Computed values

Q: What does HSE06+D3 give for monoclinic Na₂SeS₄ (space group P2₁/c)?
A: The calculated energy band gap is 2.2 eV.

Q: What does DFT (r2SCAN) give for hexagonal WP₆O₉ (space group P6₃/mmc)?
A: The calculated energy band gap is 2.3 eV.

Q: What does r2SCAN+rVV10 give for monoclinic In₃SbSe₃ (space group Pm)?
A: The calculated energy band gap is 1.1 eV.

Task: estimate the hybrid DFT (HSE06) result for monoclinic LaTaO₄ (space group C2/c).
Answer: calculated energy band gap 5.7 eV

Task: estimate the hybrid DFT (HSE06) result for cubic Sr₆Zn₃Ga₂Sn₂Se₁₆ (space group I2₁3).
Answer: calculated energy band gap 2.7 eV

Task: estimate the hybrid DFT (HSE06) result for cubic K₄Li₈Bi₃Sb (space group Pm3̄m).
Answer: calculated energy band gap 1.5 eV

Task: estimate the hybrid DFT (HSE06) result for monoclinic Gd₁₂Al₁₂O₃₅ (space group Pm).
Answer: calculated energy band gap 3.3 eV

Q: What does hybrid DFT (HSE06) give for orthorhombic CuInSiS₄ (space group Cmcm)?
A: The calculated energy band gap is 0.8 eV.

Task: estimate the hybrid DFT (HSE06) result for monoclinic Sr₅LaV₂O₇N₃ (space group P2₁).
Answer: calculated energy band gap 2.1 eV

Task: estimate the hybrid DFT (HSE06) result for tetragonal MgSe (space group I4/m).
Answer: calculated energy band gap 2.6 eV
Measurements on MgSe (zinc blende, F-43m) find a band gap of 4.05 eV (300 K).

Task: estimate the DD-RSH-CAM with spin-orbit coupling result for cubic KBaZrTaO₆ (space group F4̄3m).
Answer: calculated energy band gap 5.2 eV

Task: estimate the hybrid DFT (HSE06) result for beta-SrCN2 (space group R-3m).
Answer: calculated energy band gap 4.4 eV

Q: What does hybrid DFT (HSE06) give for monoclinic CsZnPH₄Br₄ (space group P2₁/c)?
A: The calculated energy band gap is 5.2 eV.

Task: estimate the DD-RSH-CAM result for Li2TiS3 (space group C2/m).
Answer: calculated energy band gap 1.9 eV

Q: What does hybrid DFT (HSE06) give for rhombohedral BaLa₂O₄ (space group R3m)?
A: The calculated energy band gap is 4.4 eV.

Task: estimate the hybrid DFT (HSE06) result for BiMgNbO6 (space group P-421m).
Answer: calculated energy band gap 1.8 eV